DFT results

clean (100) surface of silicon with p(2×2) ordering of buckled dimers, surface Si atom (bonded to 3 Si, and to S of the adsorbate; 0.2 Å below the adsorbate-free surface's top heavy atom) beside reacted H2S (split into SH (on Si) and H (on Si)), coverage 0.85 per nm²; PBEsol ΔSCF on r2SCAN+rVV10 geometries (remark: its lab check passed, but had no case like this; other products may be lower); silicon 2p3/2 ionisation energy referred to the adsorbate-free surface's vacuum level after calibration against a single measured line 104.64 eV; Si 2p3/2 binding energy shift relative to the substrate peak 0.30 eV
solution-phase reaction Si(OH)(CH<sub>3</sub>)<sub>3</sub> + H<sub>3</sub>PO<sub>4</sub> → Si(CH<sub>3</sub>)<sub>3</sub>(OP(O)(OH)<sub>2</sub>) + H<sub>2</sub>O (solvent: water), undissociated molecules at 1 mol/L in pure water, no explicit solvent; PBE0-D3(BJ)/SMD//B3LYP-D4 (remark: checked against only a few measurements); free energy of reaction ΔG<sub>r</sub> (T = 25 °C) -10.8 kJ mol⁻¹
gaseous AlH(OEt), name: ethoxohydridoaluminium; ωB97M-V//ωB97X-D3(BJ); ΔE for cation relaxation from the neutral equilibrium structure -0.95 eV; energy of the optimised anion relative to the vertically formed anion -0.37 eV
Ge(100)-(2×1) with OH-Ge-Ge-H dimers, all oriented the same way along the row, reaction O-H* + SiH3(NiPr2) → O-SiH3* + HNiPr2 (first ligand exchange), 1.28 nm² cell; r2SCAN+rVV10 (remark: not checked against measurements); reactant adsorption energy (negative if bound) -0.76 eV; E(separated products) − E(separated reactants) -0.71 eV; reaction energy ΔE, separated reactants → separated products, at the most favorable site found -0.77 eV
Ag (#225), self-supporting film (orientation (110), thickness 0.73 nm), 5 atomic layers, 300 K, current along [1-10]; r2SCAN (remark: not checked against measurements); ballistic conductance per unit width at E − E<sub>F</sub> = -0.2 eV 8.62 G₀/nm; ballistic conductance per unit width at E − E<sub>F</sub> = -0.1 eV 8.76 G₀/nm; ballistic conductance per unit width at E − E<sub>F</sub> = +0.1 eV 9.03 G₀/nm; ballistic conductance per unit width at E − E<sub>F</sub> = +0.2 eV 9.15 G₀/nm
an isolated pair of neutral Ag and Bi atoms, lowest electronic state found, classical scattering by the repulsive part of the potential, by centre-of-mass energy; scalar-relativistic Hartree-Fock (remark: not checked against measurements); diffusion cross-section Q⁽¹⁾ at E = 100 eV 5.92 Å²; diffusion cross-section Q⁽¹⁾ at E = 300 eV 3.91 Å²; diffusion cross-section Q⁽¹⁾ at E = 1000 eV 2.24 Å²; diffusion cross-section Q⁽¹⁾ at E = 3000 eV 1.26 Å²
bilayer of H-WSTe (Te-W-S from the bottom) on MoSe2 sliding from AbA BaB to AbA CbC stacking, sites lettered from the bottom, anions in capitals, strained to a common lattice; LDA (remark: not checked against measurements); lattice constant a 3.272 angstrom; change in the electrostatic potential rise from the vacuum below to the vacuum above 7.5 mV; 2D switchable OOP polarization (half the absolute change in dipole moment per area) 0.033 pC/m; sliding energy barrier from AbA BaB stacking 55.54 meV per unit cell; area-normalised barrier to interlayer sliding from AbA BaB stacking 5.990 meV/Å^2; energy barrier for sliding out of the AbA CbC configuration 0.42 meV per unit cell
the reaction Co(CH2CHCH2)* → Co(CH2CHCH)* + H* on Co/Si-terminated CoSi(100); harmonic transition-state theory on RPBE//rev-vdW-DF2; log₁₀ of the forward rate constant k<sub>f</sub> (s⁻¹) at 200 °C 5.9; log₁₀ of the forward rate constant k<sub>f</sub> (s⁻¹) at 300 °C 7.1; log₁₀ of the forward rate constant k<sub>f</sub> (s⁻¹) at 400 °C 7.9; log10(k<sub>rev</sub>/s⁻¹) at 300 °C, per site at unit coverages 11.6
the gas-phase dissociative ionization e⁻ + SbH2(SMe) → SbH(SMe) + H⁺ + 2 e⁻; CCSD(T)//ωB97X-D3(BJ) (remark: not checked against measurements); thermochemical threshold at 0 K 16.26 eV
a-SiO<sub>2</sub> (4.1 F/nm²), etch step (*O)SiF3 + FNO(g) → *ONO + SiF4(g) (FNO breaking the last Si-O back bond; once the site has reacted with 1 HF), at the Si that starts bonded to F at 1.56, F at 1.57, F at 1.57 and O at 1.61 Å, whose 1.61 Å bond breaks, 1.45 nm² cell; r2SCAN+rVV10 (remark: one edge is a state of the slab's back; one patch of a glass that a learned potential made; one site of one small amorphous model; the surface is metastable, as it has a lower form); E<sub>HOMO</sub> (slab, before reaction, vs. vacuum) -8.87 eV; slab LUMO energy vs. vacuum before the reaction step -2.41 eV; vacuum-referenced energy of the slab's highest occupied state after reaction and desorption of any volatile product -8.11 eV; position of the slab's lowest empty electronic level after the step and loss of any gaseous product (vacuum level set to zero) -4.55 eV
surface dissociation step COH* + * → CO* + H* on Co/Si-terminated CoSi<sub>2</sub>(110); harmonic transition-state theory on optB88-vdW//rev-vdW-DF2 (remark: the same calculation in rev-vdW-DF2 missed its lab check on barriers); log₁₀ of the forward rate constant k<sub>f</sub> (s⁻¹) at 200 °C 7.4; log₁₀ of the forward rate constant k<sub>f</sub> (s⁻¹) at 300 °C 8.4; log₁₀ of the forward rate constant k<sub>f</sub> (s⁻¹) at 400 °C 9.1; log10(k<sub>rev</sub>/s⁻¹) at 300 °C, per site at unit coverages -4.6
gaseous V(O)Me⁻, quartet, anion of: methyloxovanadium; ωB97X-D3(BJ); net Hirshfeld charge on the V atom -0.07 e; net Hirshfeld charge on the O atom -0.54 e; net Hirshfeld charge on the Me ligand -0.40 e; spin population (Hirshfeld) of the vanadium atom 3.01; spin population (Hirshfeld) of the oxygen atom -0.09; Hirshfeld spin population on the methyl ligand 0.07
a-In–Ga–Zn–O with cation ratio In:Ga:Zn = 1:3:6, O atom (neighbours Ga at 1.84 Å (which has 4 O), Zn at 2.04 Å (4 O), Zn at 2.06 Å (4 O), In at 2.20 Å (6 O); 3.68 Å from the defect) at an O vacancy (charge +2; the missing O was bonded to 2 In, 1 Ga and 1 Zn; nearest metals In at 2.0 Å, Zn at 2.2 Å, Ga at 2.3 Å, In at 2.7 Å and Zn at 3.3 Å); r2SCAN (remark: not checked against measurements; a learned potential made the glass; includes a lasting rearrangement of the glass; without the cell's charged background, about 0.2 eV higher per unit of positive charge; with the core hole its sign may differ); O 1s binding energy shift without final-state effects, relative to the O average in the defect-free film 0.33 eV; initial-state oxygen 1s core-electron binding energy minus that of the same atom without the defect 0.80 eV
pair of neutral Te and Bi atoms in vacuum, lowest electronic state found, the interaction energy over the bare nuclei's repulsion; scalar-relativistic r2SCAN (remark: not checked against measurements); Coulomb screening function at an internuclear distance of 0.9 Å 0.00876; Coulomb screening function at an internuclear distance of 1 Å 0.00620; Coulomb screening function at an internuclear distance of 1.1 Å 0.00439
the reaction Ru(OH)F4* → RuF4* + OH* on Ru(0001); rev-vdW-DF2 (remark: this method missed its lab check); E<sub>TS</sub> − E<sub>IS</sub>, with the adsorbed reactant as initial state 0.39 eV
B2 ScAu, r2SCAN structure; r2SCAN + Boltzmann transport with a constant relaxation time (remark: this method missed its lab check on Hall coefficients for a constant mean free path; the lattice has imaginary phonons at 295 K in one or more functionals); 295 K ordinary Hall coeff. (low field, − for electrons, + for holes) 0.391 ×10⁻¹⁰ m³/C
the gas-phase dissociative ionization e⁻ + SnFI2 → SnI2⁺ (rearranged) + F + 2 e⁻; CCSD(T)//ωB97X-D3(BJ) (remark: not checked against measurements); thermochemical threshold at 0 K 11.91 eV
gas-phase dissociation GeEt3Cl → GeEt3 + Cl; r2SCAN-D4//ωB97X-D3(BJ) (remark: not checked against measurements); BDE(0 K) 4.46 eV
TiCl<sub>4</sub> adsorbate on the (010) face of fluorinated β-Ga<sub>2</sub>O<sub>3</sub>, 2.9 terminal F/nm² and 8.7 bridging F/nm², coverage 0.73 per nm², intact; RPBE-D3//r2SCAN+rVV10 (remark: not checked against measurements; the surface is metastable, as it has a lower form); adsorption energy E<sub>ads</sub> (negative = exothermic) -0.86 eV
gaseous Zn(C9H12N2)(acac)2 (C9H12N2 has SMILES c1cc(N2CCCC2)ccn1), from the crystal with space group Fdd2, 2 formula units per primitive cell; rev-vdW-DF2; molecular dipole moment 8.35 D; mean Zn-O bond length 2.047 angstrom; mean Zn-N bond length 2.057 angstrom
amorphous Ga-Zn mixed oxide with a molar Ga-to-Zn ratio of 1:5, Zn atom (bonded to 3 O at 1.83 to 2.06 Å), defect-free, quenched sample 1; r2SCAN with semicore states (remark: such values missed their lab check; a learned potential made the glass; the sign means little, as η is near 1); QCC C_Q for Zn-67 47.4 MHz
amorphous InGaZnO4 of low density (5.24 g/cm³), Zn atom (neighbours O at 1.91, 1.96, 1.97 and 2.17 Å; nearest metal Zn at 3.02 Å; 2.62 Å from the defect) at interstitial H (charge +1; as a hydroxyl; nearest metals Zn at 2.4 Å, In at 2.6 Å, Zn at 2.6 Å, Zn at 2.8 Å and In at 2.9 Å); r2SCAN (remark: not checked against measurements; a learned potential made the glass; without the cell's charged background, about 0.2 eV higher per unit of positive charge; with the core hole its sign may differ); Zn 1s binding energy shift without final-state effects, relative to the Zn average in the defect-free film 0.32 eV; initial-state zinc 1s core-electron binding energy minus that of the same atom without the defect 0.67 eV
single Mo dopant replacing a host atom 1.8 Å under the Cu(100) surface; BEEF-vdW on rescaled rev-vdW-DF2 geometries (remark: the same calculation in rev-vdW-DF2 missed its lab check on pure metals); substitution energy of Mo for Cu relative to bulk Mo and bulk Cu 1.78 eV; segregation energy relative to the equivalent site 5.4 Å below the surface (negative if this site is favored) 0.04 eV
monoclinic ZrO<sub>2</sub> (#14), C<sub>O</sub> defect, charge -1, spin 1/2, on the O site with 4 Zr at a mean 2.21 Å, about C1 symmetry, nucleus: O with 3 Zr at 2.05 to 2.17 Å, 2.96 Å from the atom with the most spin; HSE06 (remark: this charge is never the stable one); ¹⁷O isotropic hyperfine coupling constant -6.71 MHz; b(¹⁷O) in A∥ = a + 2b -3.48 MHz; e²qQ/h for ¹⁷O -0.68 MHz; EFG asymmetry parameter η 0.49; spin density integrated over the atom's Voronoi cell 0.022 electrons; s-projected spin magnetization within the atom's PAW sphere 0.001 electrons